Simulation summary

ordered Sn₀.₅Ge₀.₅Se₂ [P4̄2c, tetragonal]
functional: revTPSS
calculated band-gap energy: 0.71 eV

Zr₆FeGaSn [P6̄, hexagonal]
functional: PET-OMAD-S (machine-learned potential)
mean atomic volume: 19.9 Å3/atom

Zr₄AuCu [I422, tetragonal]
functional: r2SCAN
ρ: 8.588 g/cm3
average nearest-neighbor distance: 2.792 Å
unit cell dimension a: 6.809 Å
unit cell dimension c: 5.217 Å
average distance from the Au site to its 10 nearest neighbors: 2.829 Å

CsRbNbCl4Br2 [I-4m2], -1.5% uniaxial strain along [001]
functional: r2SCAN
unit cell dimension a: 7.407 Å
unit cell dimension c: 10.21 Å
ρ: 3.632 g/cm3
average nearest-neighbor distance: 2.730 Å
minimum first-shell distance around Cs: 3.663 Å
first-shell Cs bond distance (max.): 3.704 Å